Computed values

Task: estimate the PBEsol on r²SCAN geometries result for vacancy-assisted Os migration in cubic gold [Fm-3m, No. 225] (replacing gold, with a gold-site vacancy as its partner) (remark: not checked against measurements).
Answer: highest transition-state energy among the impurity hops, referenced to the ground-state impurity–vacancy complex 1.82 eV